At the PBEsol level, MgInBr2Cl (space group P4/mmm) (+2% uniaxial strain along [110]) shows a total energy per atom referenced to zero strain of 1.189 meV/atom and a uniaxial stress (tension positive) of 0.733 GPa.

At the GFN1-xTB (tight binding) level, GaAl2P3 (space group P3m1) (-1.6% uniaxial strain along [0001]) shows a total energy per atom referenced to zero strain of 1.952 meV/atom and a uniaxial stress (tension positive) of -1.881 GPa.

At the r²SCAN level, AgCu2PS4 (space group Pmn21) (-1.6% biaxial strain in the (001) plane) shows a total energy per atom referenced to zero strain of 4.071 meV/atom and an average of the two in-plane principal stresses (tension taken as positive) of -2.220 GPa.

According to PET-OMat-S (machine-learned potential), Cd2HgS2Te (space group Imm2) (-1.5% isotropic strain within the (010) plane) has a total energy per atom referenced to zero strain of 3.248 meV/atom and an average of the two in-plane principal stresses (tension taken as positive) of -1.170 GPa.

According to rev-vdW-DF2, perovskite potassium tantalate ([001], [110] shear strain component = +3.6%) has a total energy per atom referenced to zero strain of 5.216 meV/atom and a shear stress component of 3.606 GPa.

At the rigid-ion Morse (force field) level, rhombohedral Ca3SiO5 (space group R3m) (+1% uniaxial strain along [0001], other dimensions held) shows a total energy per atom referenced to zero strain of 0.637 meV/atom and a uniaxial stress (tension positive) of 1.437 GPa.

According to rVV10, TlNbOBr4 (space group C2) ([010], [100] shear strain component = +1.8%) has a total energy per atom referenced to zero strain of 0.325 meV/atom and a shear stress component of 0.209 GPa.

According to PET-OMat-S (machine-learned potential), w-BN (space group P63mc) (-2.4% uniaxial strain along [1-100]) has a total energy per atom referenced to zero strain of 9.787 meV/atom and a uniaxial stress (tension positive) of -22.31 GPa.

According to PET-OMAD-S (machine-learned potential), CrB-type vanadium monoboride (space group Cmcm) (+2.4% isotropic strain within the (100) plane) has a total energy per atom referenced to zero strain of 18.10 meV/atom and an average of the two in-plane principal stresses (tension taken as positive) of 13.09 GPa.

According to optB88-vdW, ordered Ba0.75Sr0.25O (space group Pm-3m) ([110], [001] shear strain component = +3%) has a total energy per atom referenced to zero strain of 2.319 meV/atom and a shear stress component of 1.206 GPa.

According to TM, Ba2ZrTiO6 (space group Fm-3m) (-0.75% strain applied along the [111] axis) has a total energy per atom referenced to zero strain of 0.700 meV/atom and a uniaxial stress (tension positive) of -1.928 GPa.

According to SCAN+rVV10, GaAlNP (space group P3m1) (+1.5% uniaxial strain along [0001]) has a total energy per atom referenced to zero strain of 3.311 meV/atom and a uniaxial stress (tension positive) of 3.758 GPa.

According to PBEsol, MnAu2Ga (space group Fm-3m) (+2.4% strain applied along the [110] axis) (remark: doubtful: a reported test of magnetic order or of stability may not show what is said of it) has a total energy per atom referenced to zero strain of 0.004 meV/atom.

At the PBEsol level, Ag2AsS3 (space group Imm2) (-3% isotropic strain within the (100) plane) (remark: doubtful) shows a total energy per atom referenced to zero strain of 10.61 meV/atom.

At the r²SCAN level, BC8 silicon (-1% isotropic strain within the (111) plane) shows a total energy per atom referenced to zero strain of 2.542 meV/atom and an average of the two in-plane principal stresses (tension taken as positive) of -2.253 GPa.

According to r2SCAN+rVV10, GeSb2Te4 (GST124) (space group R3m) (+3% strain along [11-20], no Poisson relaxation) has a total energy per atom referenced to zero strain of 6.072 meV/atom and a uniaxial stress (tension positive) of 1.995 GPa.

According to PET-OMat-S (machine-learned potential), YRu2GeSi (space group I4mm) (+2% biaxial strain in the (001) plane) has a total energy per atom referenced to zero strain of 10.22 meV/atom and an average of the two in-plane principal stresses (tension taken as positive) of 4.741 GPa.

At the PET-OMat-S (machine-learned potential) level, Cd4HgS4Te (space group Imm2) (+2% biaxial strain parallel to (001), zero out-of-plane strain) shows a total energy per atom referenced to zero strain of 6.898 meV/atom and an average of the two in-plane principal stresses (tension taken as positive) of 1.881 GPa.

According to r²SCAN, Mg2Cd2Hg2TeS5 (space group C2) (+3% uniaxial strain along [010], other dimensions held) has a total energy per atom referenced to zero strain of 4.548 meV/atom and a uniaxial stress (tension positive) of 1.841 GPa.

At the rVV10 level, HfSn2S5Se (space group Cm) (-1.5% uniaxial strain along [001]) shows a total energy per atom referenced to zero strain of 0.561 meV/atom and a uniaxial stress (tension positive) of -0.520 GPa.

According to optPBE-vdW, Zn2GaPN4 (space group I-4) (+1% isotropic strain within the (001) plane) has a total energy per atom referenced to zero strain of 1.546 meV/atom and an average of the two in-plane principal stresses (tension taken as positive) of 2.286 GPa.

According to PET-OMat-S+D3(BJ) (machine-learned potential), InN (space group F-43m) (-1.6% biaxial strain in the (001) plane) has a total energy per atom referenced to zero strain of 3.694 meV/atom and an average of the two in-plane principal stresses (tension taken as positive) of -2.378 GPa.

At the PBEsol level, CsK3AuCl3 (space group Pm-3m) (+3% biaxial strain parallel to (111), zero out-of-plane strain) shows a total energy per atom referenced to zero strain of 6.188 meV/atom and an average of the two in-plane principal stresses (tension taken as positive) of 0.878 GPa.

According to r²SCAN, Ca2Ge (dicalcium germanide) (space group Fm-3m) (+1.5% biaxial strain parallel to (001), zero out-of-plane strain) has a total energy per atom referenced to zero strain of 3.900 meV/atom and an average of the two in-plane principal stresses (tension taken as positive) of 1.441 GPa.

According to MS1, YScIn2N4 (space group Pmm2) (-3% uniaxial strain along [001]) has a total energy per atom referenced to zero strain of 11.71 meV/atom and a uniaxial stress (tension positive) of -9.332 GPa.

According to r²SCAN, Rb2NaInF6 (space group I4/m) (+1.2% isotropic strain within the (110) plane) (remark: doubtful) has a total energy per atom referenced to zero strain of 1.344 meV/atom and an average of the two in-plane principal stresses (tension taken as positive) of 1.071 GPa.

At the HSE06 level, Cu2ZnSnSeTe3 (space group Cm) (+3% biaxial strain parallel to (001), zero out-of-plane strain) shows a total energy per atom referenced to zero strain of 16.02 meV/atom and an average of the two in-plane principal stresses (tension taken as positive) of 2.902 GPa.

At the r2SCAN+D3(BJ) level, Mg2OS (space group Pmmn) (+0.8% isotropic strain within the (001) plane) shows a total energy per atom referenced to zero strain of 1.131 meV/atom and an average of the two in-plane principal stresses (tension taken as positive) of 1.778 GPa.

According to BEEF-vdW, In3AlAs2Sb2 (space group Cmm2) (+1% strain along [010], no Poisson relaxation) has a total energy per atom referenced to zero strain of 0.770 meV/atom and a uniaxial stress (tension positive) of 0.771 GPa.

At the optB88-vdW level, Al3P2As (space group Imm2) (+1% isotropic strain within the (100) plane) shows a total energy per atom referenced to zero strain of 2.198 meV/atom and an average of the two in-plane principal stresses (tension taken as positive) of 1.629 GPa.

According to rigid-ion Morse (force field), Cu2O (space group Pn-3m) (+1% biaxial strain in the (110) plane) has a total energy per atom referenced to zero strain of 0.591 meV/atom and an average of the two in-plane principal stresses (tension taken as positive) of 0.744 GPa.

At the Stillinger-Weber (force field) level, ordered Cd0.2Zn0.8S (space group R3m) ([0001], [11-20] shear strain component = +3.6%) shows a total energy per atom referenced to zero strain of 2.132 meV/atom and a shear stress component of 0.932 GPa.